Simulation summary

- Al(CH3)2Cl(ads) → Al(CH3)2(ads) + Cl(ads) on Al-terminated Al3Ta(110) at an Cl precoverage of 8.6 nm⁻², surface cell area 1.4 nm²: rev-vdW-DF2 (remark: this method missed its lab check on clean surfaces' barriers; the surface itself rearranges; an adsorbed state may be short-lived; the layer has a lower arrangement that the search missed; the layer rearranges into a higher form than its reference, and a lower one may exist; may include a further rebuilding of the surface; the reactant is unbound in this method, so this means little) activation energy from the adsorbed reactant 1.00 eV
- rutile GeO2 (P42/mnm) with Nb on 4.17% of the Ge sites (1.5×10²¹ cm⁻³), periodic array of neutral dopants, at the undoped r2SCAN lattice, no spin-orbit coupling: LAK on r²SCAN geometries (remark: not checked against measurements) mean energy of the majority-spin Nb d level in the conduction band above the valence band edge 4.20 eV, lower edge of the majority-spin Nb d band in the conduction band relative to the VBM 3.98 eV, top of the Nb d level for majority spin inside the conduction band, VBM-referenced 4.41 eV, filling of the majority-spin niobium d level in the conduction band 0.0 %, localisation on the Nb atom of the majority-spin Nb d band in the conduction band 73 %